Crystal	Space group	Functional	Result
cubic CaNi₄Sn	F-43m	r²SCAN	interband contribution to ε_2 at 3 eV 10; interband contribution to ε_2 at 5 eV 7.2
SrIr4Sn6	I-42m	r²SCAN	electronic DOS at the Fermi energy 0.19 per eV per atom